Calculated properties

formula; space group; system; theory; result; measured
ScGaN2; R-3m; -; PBEsol; "ρ_calc 5.769 g/cm3; ⟨dNN⟩ 2.162 angstrom"; -
V; Im-3m; -; PBEsol; "ρ_calc 6.527 g/cm3; ⟨dNN⟩ 2.563 angstrom; unit cell dimension a 2.959 angstrom; average distance from the V site to its 8 nearest neighbors 2.563 angstrom"; density 6.1 g/cm³ (293 K), a = 3.028 Å (bcc)
high-temperature clinoenstatite (MgSiO3); C2/c; -; PBEsol; "ρ_calc 3.080 g/cm3; ⟨dNN⟩ 1.703 angstrom; unit cell dimension a 10.09 angstrom; cell length b 8.730 angstrom; c-axis lattice parameter 5.321 angstrom; angle β between the conventional lattice vectors a and c 112.5 degrees"; MgSiO3 (enstatite, Pbca): density 3.19 g/cm³ (initial density before shock)
SrTiO3; R3m; -; PBE; "ρ_calc 4.939 g/cm3; ⟨dNN⟩ 2.058 angstrom; unit cell dimension a 5.581 angstrom; c-axis lattice parameter 6.860 angstrom; average distance from the Sr site to its 12 nearest neighbors 2.796 angstrom"; SrTiO3 (Pm-3m): density 5.13 g/cm³ (specific gravity)
monoclinic Fe2CoCu; P2/m; -; PBE; "ρ_calc 8.386 g/cm3; ⟨dNN⟩ 2.524 angstrom; unit cell dimension a 4.419 angstrom; cell length b 2.524 angstrom; c-axis lattice parameter 4.425 angstrom; angle β between the conventional lattice vectors a and c 110.0 degrees"; -
monoclinic In4GaBSb6; Cm; -; r²SCAN; "ρ_calc 5.671 g/cm3; ⟨dNN⟩ 2.635 angstrom; unit cell dimension a 19.59 angstrom; cell length b 4.416 angstrom; c-axis lattice parameter 8.828 angstrom; angle β between the conventional lattice vectors a and c 103.1 degrees"; -
trigonal HfNb3Mo2C3; P3m1; -; r²SCAN; "ρ_calc 9.160 g/cm3; ⟨dNN⟩ 2.174 angstrom; unit cell dimension a 3.124 angstrom; c-axis lattice parameter 14.70 angstrom; average distance from the Hf site to its 3 nearest neighbors 2.246 angstrom"; -
tetragonal VNbO4; I-4m2; -; PBEsol; "ρ_calc 4.811 g/cm3; ⟨dNN⟩ 1.969 angstrom; unit cell dimension a 3.856 angstrom; c-axis lattice parameter 9.647 angstrom; average distance from the V site to its 6 nearest neighbors 1.988 angstrom"; -
spinel CdIn2O4; Fd-3m; +2.25% biaxial strain in the (110) plane; PBE; "ρ_calc 6.533 g/cm3; ⟨dNN⟩ 2.223 angstrom; distance from indium to the closest atom in its first coordination shell 2.213 angstrom; d_max from In to its first coordination shell 2.242 angstrom"; unstrained CdIn2O4 (spinel, Fd-3m): density 6.92 g/cm³ (powder)
A15 Mo3Ga; Pm-3n; biaxially strained by -1% in the (001) plane; PBE; "ρ_calc 9.826 g/cm3; ⟨dNN⟩ 2.539 angstrom; distance from gallium to the closest atom in its first coordination shell 2.750 angstrom; d_max from Ga to its first coordination shell 2.784 angstrom; (001) out-of-plane strain 0.614 %"; -
hexagonal WSnTe4; P-6m2; -; rev-vdW-DF2; "ρ_calc 7.983 g/cm3; ⟨dNN⟩ 2.912 angstrom; unit cell dimension a 3.620 angstrom; c-axis lattice parameter 14.90 angstrom; average distance from the Te site to its 3 nearest neighbors 2.912 angstrom"; -
tetragonal NbWNiSi6; I4mm; -; PBE; "ρ_calc 6.816 g/cm3; ⟨dNN⟩ 2.471 angstrom; unit cell dimension a 3.271 angstrom; c-axis lattice parameter 22.95 angstrom; average distance from the Ni site to its 10 nearest neighbors 2.552 angstrom"; -
orthorhombic MoWO5; Amm2; -; PBEsol; "ρ_calc 6.552 g/cm3; ⟨dNN⟩ 1.892 angstrom; unit cell dimension a 3.777 angstrom; cell length b 3.733 angstrom; c-axis lattice parameter 12.93 angstrom; average distance from the Mo site to its 6 nearest neighbors 1.964 angstrom"; -
tetragonal CaPd2PAs; P4mm; -; PBE; "ρ_calc 6.462 g/cm3; ⟨dNN⟩ 2.577 angstrom; unit cell dimension a 4.182 angstrom; c-axis lattice parameter 5.272 angstrom; average distance from the Ca site to its 16 nearest neighbors 3.280 angstrom"; -
trigonal TaSi5C6; P31m; -; PBE; "ρ_calc 4.908 g/cm3; ⟨dNN⟩ 1.901 angstrom; unit cell dimension a 5.517 angstrom; c-axis lattice parameter 5.049 angstrom; average distance from the Ta site to its 4 nearest neighbors 2.114 angstrom"; -
rhombohedral Ba2HgAl2O6; R-3m; -; PBEsol; "ρ_calc 5.733 g/cm3; ⟨dNN⟩ 1.944 angstrom; unit cell dimension a 5.883 angstrom; c-axis lattice parameter 18.13 angstrom; average distance from the Al site to its 3 nearest neighbors 1.704 angstrom"; -
diamond cubic Si; Fd-3m; -; LDA; "ρ_calc 2.352 g/cm3; ⟨dNN⟩ 2.344 angstrom; unit cell dimension a 5.413 angstrom; average distance from the Si site to its 4 nearest neighbors 2.344 angstrom"; density 2.33 g/cm³ (cubic, 298 K), a = 5.42 Å (cubic)
tetragonal TaNbC2; P4/mmm; -; PBE; "ρ_calc 11.00 g/cm3; ⟨dNN⟩ 2.240 angstrom; unit cell dimension a 3.168 angstrom; c-axis lattice parameter 4.481 angstrom; average distance from the Nb site to its 6 nearest neighbors 2.240 angstrom"; -
rutile-type WO2; -; -; PBEsol; "ρ_calc 10.93 g/cm3; ⟨dNN⟩ 1.963 angstrom; unit cell dimension a 4.955 angstrom; c-axis lattice parameter 2.671 angstrom; average distance from the W site to its 6 nearest neighbors 2.014 angstrom"; WO2 (MoO2 type, monoclinic, P21/c): density 10.82 g/cm³ (X-ray)
rhombohedral GaBiO3; R-3c; -; PBE; "ρ_calc 9.012 g/cm3; ⟨dNN⟩ 2.078 angstrom; unit cell dimension a 5.589 angstrom; c-axis lattice parameter 13.35 angstrom; average distance from the Bi site to its 3 nearest neighbors 2.353 angstrom"; -
NaInO2; R-3m; -; PBEsol; "ρ_calc 5.660 g/cm3; ⟨dNN⟩ 2.267 angstrom; unit cell dimension a 3.245 angstrom; c-axis lattice parameter 16.39 angstrom; average distance from the In site to its 6 nearest neighbors 2.210 angstrom"; a = 3.235, c = 16.35 Å (CsCl2I type)
trigonal HfSiCSn; P3m1; -; PBEsol; "ρ_calc 7.622 g/cm3; ⟨dNN⟩ 2.127 angstrom; unit cell dimension a 3.303 angstrom; c-axis lattice parameter 7.777 angstrom; average distance from the Hf site to its 4 nearest neighbors 2.833 angstrom"; -
cubic CsRe2O6; Fd-3m; -; PBEsol; "ρ_calc 7.378 g/cm3; ⟨dNN⟩ 2.067 angstrom; unit cell dimension a 10.27 angstrom; average distance from the Re site to its 6 nearest neighbors 1.923 angstrom"; -
hexagonal WPdGe; P-62m; -; PBE; "ρ_calc 13.03 g/cm3; ⟨dNN⟩ 2.498 angstrom; unit cell dimension a 6.327 angstrom; c-axis lattice parameter 4.004 angstrom; average distance from the W site to its 11 nearest neighbors 2.878 angstrom"; -